With PW91, we obtain for a two-dimensional structure of Mo2Te3S (remark: doubtful) an ionization potential (IP) of 4.77 eV.
Calculations on a sheet of WS2 (+1.5% biaxial strain in its plane) with DFT-HSE06 yield an ionization potential (IP) of 6.13 eV.